DFT results

We ran r2SCAN on substitutional Ti on the Al site at the Σ3 (112)[1-10] symmetric tilt grain boundary of CsCl-type NiAl (substituted for the most compressed Al atom, one solute atom per 0.80 nm² of grain boundary) (remark: not checked against measurements) and found that its ΔE_seg from a substitutional site in bulk NiAl (negative = attractive) is -0.06 eV.

We ran r2SCAN + transition-state theory with r2SCAN vibrations on the Hf adatom on Al/Hf-terminated CrB-type HfAl(001) (ideal cut) (remark: this method missed its lab check on pure metals' adatoms; its lowest form is Hf on Al's site plus Al adatom; uses lower magnetic states in which it wasn't relaxed; this ideal face wouldn't be stable in equilibrium) and found that its log10 D_defect (cm²/s) at 300 °C, ∥ [100] is -15.6.

We ran HSE06 on the Ga–vacancy pair in diamond cubic Si (charge -1, spin 1, about C3v symmetry, nucleus: Si with 4 Si at 2.36 to 2.37 Å, 3.97 Å from the atom with the most spin, mean of 6 alike) and found that its net unpaired spin inside the atomic Voronoi polyhedron is 0.031 electrons, its s contribution to the site's PAW-sphere spin magnetisation is 0.003 electrons, its spin-up minus spin-down p occupation in the atom's PAW sphere is 0.012 electrons and its d-orbital spin population in the atom's PAW sphere is 0.001 electrons.

We ran RPBE//rev-vdW-DF2 on an adlayer of dmpd on Ru(10-15) (1.35 nm² cell, dmpd: 2,4-dimethylpentadienyl) (remark: not checked against measurements) and found that its E_f per adsorbate at 0.7 nm⁻² (average, referenced to CH4(g) and H2(g)) is 5.69 eV, its E_f per adsorbate at 1.5 nm⁻² (average, referenced to CH4(g) and H2(g)) is 6.00 eV, its E_f per adsorbate at 2.2 nm⁻² (average, referenced to CH4(g) and H2(g)) is 7.29 eV and its E_f per adsorbate at 3.0 nm⁻² (average, referenced to CH4(g) and H2(g)) is 7.75 eV.